{"compound": "trigonal Mn4FeGe3", "space_group": "P-31m", "method": "r²SCAN", "11 component of the elastic stiffness tensor in Voigt notation [GPa]": 203, "12 component of the elastic stiffness tensor in Voigt notation [GPa]": 105, "13 component of the elastic stiffness tensor in Voigt notation [GPa]": 27.8, "33 component of the elastic stiffness tensor in Voigt notation [GPa]": 248, "44 component of the elastic stiffness tensor in Voigt notation [GPa]": 52.0, "15 component of the elastic stiffness tensor in Voigt notation [GPa]": 3.5}
{"compound": "monoclinic Sr8CuGa2", "space_group": "C2/m", "method": "r²SCAN", "44 component of the elastic stiffness tensor in Voigt notation [GPa]": 16.4, "55 component of the elastic stiffness tensor in Voigt notation [GPa]": 8.0, "66 component of the elastic stiffness tensor in Voigt notation [GPa]": 17.8, "15 component of the elastic stiffness tensor in Voigt notation [GPa]": -2.7, "25 component of the elastic stiffness tensor in Voigt notation [GPa]": 0.2, "35 component of the elastic stiffness tensor in Voigt notation [GPa]": -2.9}